Simulation summary

Si3GeO8 (No. 148), +1.5% biaxial strain in the (0001) plane / PBEsol / strain perpendicular to the (0001) plane: -1.184 %
PtNi5 (C2/m) / MACE-MPA-0 (machine-learned potential) / ΔE_f: 0.0 eV atom⁻¹